DFT results

RPBE//rev-vdW-DF2 gives WCl* → W* + Cl* on Si-terminated tetragonal WSi2(112) with 12.1 Si/nm² precoverage (in-plane cell area 1.24 nm²) (remark: this method puts whole depositions too far uphill; the surface itself rearranges; the layer rearranges into a higher form than its reference, and a lower one may exist) a ΔE_rxn (species adsorbed separately) of -0.34 eV.
r2SCAN+rVV10//rev-vdW-DF2 predicts that the reaction AlH(CH3)* → Al(CH3)* + H* on Al-terminated Ni2Al3(10-11) (remark: this method puts whole depositions too far uphill) has a ΔE_rxn (species adsorbed separately) of -0.17 eV.
r2SCAN+rVV10//rev-vdW-DF2 predicts that the reaction CN* → C* + N* on Sc/Si-terminated ScSi(010) (axes c < a < b) (remark: not checked against measurements) has a ΔE_rxn (species adsorbed separately) of 1.04 eV.
optB88-vdW//rev-vdW-DF2 predicts that the reaction Si2H6* → 2 SiH3* on Si-terminated Mo3Si(110) precovered with 8.9 Si per nm² (in-plane cell area 1.35 nm²) (remark: not checked against measurements) has a ΔE_rxn (species adsorbed separately) of -1.06 eV.
r2SCAN+rVV10 predicts that the etch step (*Ge)3GeH + H(g) → (*Ge)2GeH2 + *Ge• (H• breaking the Ge-Ge back bond) on Ge(111):H (1 H per top Ge) (simulation cell of 1.25 nm²) (remark: not checked against measurements) has a reaction energy ΔE_r (product relative to isolated reactants) of -0.83 eV.
optB88-vdW//rev-vdW-DF2 gives the reaction Si2H6* → 2 SiH3* on Si-terminated MnP-type RhSi(011) (axes b < a < c) precovered with 8.8 Cl per nm² (in-plane cell area 1.58 nm²) (remark: not checked against measurements; an adsorbed state may be short-lived) a ΔE_rxn (species adsorbed separately) of -1.13 eV.
HSE06-D3(BJ)//r2SCAN+rVV10 predicts that the reaction Ga(CH3)2* + H* → GaCH3* + CH4(g) (elimination from an adsorbed fragment; the group's CH3 leaves with the other site's H, and its Ga atom bonds to that site) at the two atoms of one dimer (Si-Ga(CH3)2 and Si-H) on otherwise hydrogen-terminated Si(001)-2×1 surface (in-plane supercell area of 2.36 nm²) (remark: not checked against measurements) has a reaction energy ΔE with the products at infinite separation of 0.98 eV, a ΔE_rxn to the adsorbed products, prior to product desorption of 0.80 eV and an energy required to desorb the gaseous product of 0.18 eV.
RPBE//rev-vdW-DF2 gives CH3CH2I* → CH2CH2I* + H* on Mo(110) precovered with 5.3 Br/nm² (in-plane cell area 1.12 nm²) (remark: not checked against measurements; the layer rearranges into a higher form than its reference, and a lower one may exist; an adsorbed state may be short-lived) a ΔE_rxn (species adsorbed separately) of 0.61 eV.